Formula & Symmetry & Case & Theory & Result \\
\hline
monoclinic Sr2Bi2O2Te3 & C2/m & 600 K & r²SCAN+rVV10 & median velocity of phonons carrying heat along the best-conducting direction 1.2 km/s; median relaxation time of heat-carrying phonons along the highest-κ direction 3.2 ps \\
orthorhombic BaCuTe2O7 & Ama2 & 600 K & r²SCAN & median group speed of heat-carrying modes in the direction of poorest heat conduction 1.8 km/s; median lifetime of heat-carrying phonons along the direction of lowest thermal conductivity 12 ps \\
ZrS2 & R-3m & at 300 K & r²SCAN+rVV10 & median velocity of phonons carrying heat along the best-conducting direction 3.3 km/s; median relaxation time of heat-carrying phonons along the highest-κ direction 11 ps \\
CuCr3O8 & C2/m & at 600 K & r²SCAN+U & median velocity of phonons carrying heat along the best-conducting direction 2.4 km/s; median relaxation time of heat-carrying phonons along the highest-κ direction 0.83 ps \\
CrSbS3 & Pnma & at 600 K & r²SCAN+rVV10 & median velocity of phonons carrying heat along the best-conducting direction 2.0 km/s; median relaxation time of heat-carrying phonons along the highest-κ direction 3.1 ps \\
tetragonal lutetium oxyiodide (LuOI) & P4/nmm & 300 K & r²SCAN+rVV10 & median group speed of heat-carrying modes in the direction of poorest heat conduction 1.2 km/s; median lifetime of heat-carrying phonons along the direction of lowest thermal conductivity 41 ps \\
orthorhombic ZrGeTeSe3 & Cmc21 & 300 K & r²SCAN+rVV10 & median group speed of heat-carrying modes in the direction of poorest heat conduction 1.3 km/s; median lifetime of heat-carrying phonons along the direction of lowest thermal conductivity 71 ps \\
monoclinic niobium oxide dibromide (NbOBr2) & C2 & 300 K & r²SCAN+rVV10 & median group speed of heat-carrying modes in the direction of poorest heat conduction 1.2 km/s; median lifetime of heat-carrying phonons along the direction of lowest thermal conductivity 38 ps \\